Calculated properties

[PBEsol on rescaled r2SCAN geometries] HfSi2 (space group Cmcm), free-standing 1.18 nm thick (110) film, 20 atomic layers, both faces Si-terminated and cut 0.38 Å above the next Si layer, 300 K, current along [1-10] (remark: not checked against measurements): Sharvin conductance per unit width with E_F shifted by -0.2 eV = 3.29 G₀/nm, Sharvin conductance per unit width with E_F shifted by -0.1 eV = 3.21 G₀/nm, Sharvin conductance per unit width with E_F shifted by +0.1 eV = 4.02 G₀/nm, Sharvin conductance per unit width with E_F shifted by +0.2 eV = 3.25 G₀/nm